{"formula": "Si: the Si(001) surface with 1 C, 1 O and 1 H added, structure cce3fd", "xc": "DFT (r2SCAN)", "energy from the start [eV]": -0.44}
{"formula": "HfO2: polar orthorhombic HfO2 with 2 Si and 2 H added, and 2 Hf removed, structure e6bce6", "xc": "PBEsol", "energy from the start [eV]": -2.88}
{"formula": "SiO2: α-quartz with 3 O added, in charge state −2, structure 516fbf", "xc": "PBEsol", "energy from the start [eV]": -0.64}
{"formula": "MoTe2: monolayer MoTe2 with 1 N, 1 O and 1 H added, and 1 Mo removed, structure 6501cf", "xc": "PBEsol", "energy from the start [eV]": 0.71}